At the HSE06 ΔSCF on r²SCAN+rVV10 geometries level, a Cl atom (in Cl2OV; bonded to V, and to Hf of the surface) of the adsorbed product of the step O-H* + VOCl3 → O-VOCl2* + HCl on monoclinic HfO₂(1̄11) hydroxylated to 2.3 bridged and 2.3 terminal OH groups/nm² (coverage 0.76 per nm²) (remark: its lab check passed, but had no case like this; the product may have lower forms) shows a Cl 2p3/2 core-level binding energy (CLBE, from the surface's pre-adsorption vacuum level, aligned to one measured peak) of 203.88 eV.